Calculated properties

Task: estimate the DFT-r2SCAN result for RhInGa (P-62m).
Answer: average Bader volume per Rh atom 19.4 Å3, average Bader volume per In atom 17.1 Å3 and average Bader volume per Ga atom 14.3 Å3

Q: What does r²SCAN+rVV10 give for In3Ga2Bi4 (C2/m)?
A: The average Bader volume per In atom is 26.0 Å3, the average Bader volume per Ga atom is 20.4 Å3 and the average Bader volume per Bi atom is 33.3 Å3.